formula; symmetry; theory; fractional change in magnetic moment per fractional change in volume; hydrostatic bulk modulus [GPa]
ZnCo₂ZrY; Imm2; r²SCAN; 2.85; 110
Pt₅Mn; C2/m; r²SCAN; 0.43; 236
RhCrSrP₂; I4̄m2; r²SCAN; 0.75; 77.2
CrFeGaC; P-3m1; r²SCAN; 1.09; 159
MoNb₂Ti; Fm3̄m; r²SCAN; 3.72; 172
LaBiRu2O7; Imma; r²SCAN; 0.88; 190
Co₄ScB₄; P4₂/nmc; r²SCAN; 2.90; 245
Ni6Pt5; P1; r²SCAN; 0.78; 214